We ran r2SCAN on Cu<sub>4</sub>Y<sub>3</sub>Ge<sub>4</sub> [No. 71] (structure optimized with r2SCAN, axes chosen so that c > b > a) and found that its product ρλ of resistivity and mean free path (constant mean free path, along a) is 21.8 ×10⁻¹⁶ Ω m², its product ρλ of resistivity and mean free path (constant mean free path, along b) is 32.2 ×10⁻¹⁶ Ω m², its product ρλ of resistivity and mean free path (constant mean free path, along c) is 46.0 ×10⁻¹⁶ Ω m² and its product ρλ of resistivity and mean free path (constant mean free path, from the conductivity's mean over directions) is 30.4 ×10⁻¹⁶ Ω m².
When Ir<sub>3</sub>ScSi<sub>7</sub> [No. 167] (r2SCAN-relaxed structure) is calculated with PBEsol (remark: its Fermi surface is small, so slight doping could change this greatly), the product ρλ of resistivity and mean free path (constant mean free path, along a) is 188 ×10⁻¹⁶ Ω m², the product ρλ of resistivity and mean free path (constant mean free path, along c) is 284 ×10⁻¹⁶ Ω m² and the product ρλ of resistivity and mean free path (constant mean free path, from the conductivity's mean over directions) is 212 ×10⁻¹⁶ Ω m².